Computed values

## barium hexaselenohypodiphosphate (Ba₂P₂Se₆) (P2₁/c), at 600 K
r2SCAN+rVV10 results
a-axis phonon thermal conductivity κph: 0.53 W/(m·K)
κL along b: 0.48 W/(m·K)
c-axis lattice thermal conductivity: 0.72 W/(m·K)

## Cu₂MgO₄ (I4₁/amd), at 600 K
DFT (r2SCAN) results
κph: 13 W/(m·K)
lattice thermal conductivity κ_pure of isotopically pure material: 13 W/(m·K)
lattice thermal conductivity including grain-boundary scattering (100 nm grains): 10 W/(m·K)
thermal diffusivity of the lattice: 3.7 mm²/s
constant-volume heat capacity: 3.37 MJ/(m³ K)
specific-heat-weighted anharmonic phonon linewidth in percent of frequency: 2.3

## IrSbS4 (C2/m), at 600 K
r2SCAN+rVV10 results
κph: 13 W/(m·K)
lattice thermal conductivity κ_pure of isotopically pure material: 14 W/(m·K)
lattice thermal conductivity including grain-boundary scattering (100 nm grains): 8.4 W/(m·K)
thermal diffusivity of the lattice: 7.0 mm²/s
constant-volume heat capacity: 1.92 MJ/(m³ K)
specific-heat-weighted anharmonic phonon linewidth in percent of frequency: 1.3

## KMgAs (P4/nmm), at 300 K
r2SCAN+rVV10 results
a-axis phonon thermal conductivity κph: 6.3 W/(m·K)
κL along b: 6.3 W/(m·K)
c-axis lattice thermal conductivity: 2.2 W/(m·K)

## copper indium telluride (CuInTe₂) (I4̄2d), at 300 K
r2SCAN+rVV10 results
κph: 7.9 W/(m·K)
lattice thermal conductivity κ_pure of isotopically pure material: 8.0 W/(m·K)
lattice thermal conductivity including grain-boundary scattering (100 nm grains): 3.7 W/(m·K)
thermal diffusivity of the lattice: 5.9 mm²/s
constant-volume heat capacity: 1.35 MJ/(m³ K)
specific-heat-weighted anharmonic phonon linewidth in percent of frequency: 1.4
experimental value: thermal conductivity = 4.9 W/(m K) (chalcopyrite, 300 K)

## Sc2Se3 (R-3m), at 300 K
r2SCAN+rVV10 results
κph: 5.4 W/(m·K)
lattice thermal conductivity κ_pure of isotopically pure material: 5.6 W/(m·K)
lattice thermal conductivity including grain-boundary scattering (100 nm grains): 3.8 W/(m·K)
thermal diffusivity of the lattice: 3.4 mm²/s
constant-volume heat capacity: 1.61 MJ/(m³ K)
specific-heat-weighted anharmonic phonon linewidth in percent of frequency: 1.4

## RbPt₂S₃ (R3̄m), at 300 K
DFT (r2SCAN) results
κph: 2.6 W/(m·K)
lattice thermal conductivity κ_pure of isotopically pure material: 2.7 W/(m·K)
lattice thermal conductivity including grain-boundary scattering (100 nm grains): 2.0 W/(m·K)
thermal diffusivity of the lattice: 1.7 mm²/s
constant-volume heat capacity: 1.53 MJ/(m³ K)
specific-heat-weighted anharmonic phonon linewidth in percent of frequency: 1.3

## YBiSe₃ (P2₁/m), at 600 K
r2SCAN+rVV10 results
κph: 0.90 W/(m·K)
lattice thermal conductivity κ_pure of isotopically pure material: 0.90 W/(m·K)
lattice thermal conductivity including grain-boundary scattering (100 nm grains): 0.72 W/(m·K)
thermal diffusivity of the lattice: 0.66 mm²/s
constant-volume heat capacity: 1.37 MJ/(m³ K)
specific-heat-weighted anharmonic phonon linewidth in percent of frequency: 5.2

## TlV₃O₈ (P2₁/m), at 300 K
DFT (r2SCAN) results
a-axis phonon thermal conductivity κph: 1.7 W/(m·K)
κL along b: 1.3 W/(m·K)
c-axis lattice thermal conductivity: 0.46 W/(m·K)

## Cs₂HfS₃ (Cmcm), at 300 K
r2SCAN+rVV10 results
a-axis phonon thermal conductivity κph: 0.46 W/(m·K)
κL along b: 0.55 W/(m·K)
c-axis lattice thermal conductivity: 1.3 W/(m·K)

## MnCrGeO6 (P42nm), at 600 K
r2SCAN+U results
κph: 11 W/(m·K)
lattice thermal conductivity κ_pure of isotopically pure material: 11 W/(m·K)
lattice thermal conductivity including grain-boundary scattering (100 nm grains): 8.3 W/(m·K)
thermal diffusivity of the lattice: 2.8 mm²/s
constant-volume heat capacity: 4.00 MJ/(m³ K)
specific-heat-weighted anharmonic phonon linewidth in percent of frequency: 2.4

## La₂NI₃ (C2/m), at 600 K
r2SCAN+rVV10 results
κL along b: 1.4 W/(m·K)

## BaCoNb₂O₈ (P1̄), at 600 K
r2SCAN+U results
κph: 1.1 W/(m·K)
lattice thermal conductivity κ_pure of isotopically pure material: 1.1 W/(m·K)
lattice thermal conductivity including grain-boundary scattering (100 nm grains): 1.1 W/(m·K)
thermal diffusivity of the lattice: 0.43 mm²/s
constant-volume heat capacity: 2.60 MJ/(m³ K)
specific-heat-weighted anharmonic phonon linewidth in percent of frequency: 7.7

## BaSrTe2 (P4/mmm), at 600 K
r2SCAN+rVV10 results
κph: 2.9 W/(m·K)
lattice thermal conductivity κ_pure of isotopically pure material: 2.9 W/(m·K)
lattice thermal conductivity including grain-boundary scattering (100 nm grains): 2.2 W/(m·K)
thermal diffusivity of the lattice: 2.8 mm²/s
constant-volume heat capacity: 1.02 MJ/(m³ K)
specific-heat-weighted anharmonic phonon linewidth in percent of frequency: 3.3

## Ca2HfO4 (Pbca), at 300 K
DFT (r2SCAN) results
a-axis phonon thermal conductivity κph: 5.5 W/(m·K)
κL along b: 5.1 W/(m·K)
c-axis lattice thermal conductivity: 4.7 W/(m·K)

## Ba3Se4I2 (C2/c), at 300 K
r2SCAN+rVV10 results
a-axis phonon thermal conductivity κph: 0.73 W/(m·K)
κL along b: 0.64 W/(m·K)
c-axis lattice thermal conductivity: 0.65 W/(m·K)